Within DFT (PBEsol), a (100) slab of Nb₄CN₂ (space group No. 119) (6.6 Å film) is found to have a workfunction of 3.43 eV.
Cl substituting for Se (6-fold site) in a sheet of Bi2Se3 (under +1% of biaxial strain in its plane, 16.7% Cl) was studied in SCAN, where its workfunction equals 4.44 eV.
Within DFT (PBEsol), a (010) slab of TiIrO₄ (space group No. 65) (12.9 Å film) is found to have a workfunction of 5.91 eV.
Within DFT (PBEsol), the (100) surface of W2MoSi6 (space group C2/m) (3.9 Å film) is found to have a workfunction of 4.49 eV.